Computed values

Cl₂ adsorbed on Si(111)-(1×1)-Cl with monolayer Cl termination of the top Si atoms, coverage 0.87 per nm², intact
functional: r2SCAN+rVV10
minimum non-bonding Cl···Cl separation, adsorbate to surface: 3.66 Å
largest Δr(Cl–Cl) upon adsorption: 0.000 Å

hydroxylated α-Al2O3(0001), with 15.3 bridging OH per nm², C atom (in C8H17Cu2N2; bonded to 2 N and C) of the adsorbed product of the step O-H* + [Cu(iPr-amd)]2 → O-Cu2(iPr-amd)* + HiPr-amd (iPr-amd = N,N'-diisopropylacetamidinato), coverage 0.73 per nm²
functional: HSE06 ΔSCF on r2SCAN+rVV10 geometries
remark: its lab check passed, but had no case like this; the product may have lower forms; less sure, as electrons probably drifted into a level that the hole pulls down
C 1s BE (vs. E_vac of the adsorbate-free surface, one-point calibration to experiment): 291.00 eV